| Crystal | Case | Theory | Remark | Result |
|---|---|---|---|---|
| amorphous In-Ga oxide (In:Ga = 1:5) | H on metal at an O vacancy holding one H (charge +1) | HSE06 on r2SCAN geometries | such values missed their lab check, which had only other elements; a learned potential made the glass; some sites aren't minima in HSE06; some sites include a lasting rearrangement of the glass | size of the quadrupole coupling C_Q of ²H (mean over the 6 sites where it's bonded to 1 In and 1 Ga) 0.073 MHz |
| amorphous indium gallium oxide with an atomic In:Ga ratio of 2:1 | H on metal at an O vacancy holding two H (charge 0) | HSE06 on r2SCAN geometries | such values missed their lab check, which had only other elements; a learned potential made the glass; some sites aren't minima in HSE06; some sites include a lasting rearrangement of the glass | size of the quadrupole coupling C_Q of ²H (mean over 16 sites) 0.060 MHz; size of the quadrupole coupling C_Q of ²H (lowest of 16 sites) 0.031 MHz; size of the quadrupole coupling C_Q of ²H (highest of 16 sites) 0.090 MHz; scatter (1σ) of the size of the quadrupole coupling C_Q of ²H (over 16 sites) 0.019 MHz; size of the quadrupole coupling C_Q of ²H (mean over the 5 sites where it's bonded to 2 In) 0.044 MHz; size of the quadrupole coupling C_Q of ²H (mean over the 8 sites where it's bonded to 1 In and 1 Ga) 0.072 MHz |